Task: estimate the RPBE ΔSCF on r2SCAN+rVV10 geometries result for a surface Ru atom (bonded to 9 Ru, and to C of the adsorbate; level with the adsorbate-free surface's top heavy atom; one of 3 alike) beside reacted AlHMe2 (split into CH4Al (on Ru) and CH3 (on Ru)) on clean (0001) surface of ruthenium (surface coverage 0.99 nm⁻²) (remark: its lab check passed, but had no case like this; other products may be lower).
Answer: core-level Ru 3d5/2 binding energy (from the Fermi level, calibrated to one measured line) 279.79 eV and core-level Ru 3d5/2 binding-energy shift (relative to the substrate's own line) -0.21 eV